DFT-r2SCAN gives tetragonal ordered In0.5Al0.5Sb in P-4m2, No. 115 (2 GPa) a volumetric change of -3.633 %. HSE06+D3 predicts that hexagonal ordered BCl1.5I1.5 in P-6, No. 174 (1 GPa) has a volumetric change of -16.69 %.